Formula	Space group	Case	Functional	Strain energy [meV atom⁻¹]	σ_uniaxial (tensile > 0) [GPa]
AlBP2	P-4m2, tetragonal	uniaxial strain ε = -1.5% along [110]	r²SCAN	1.594	-2.081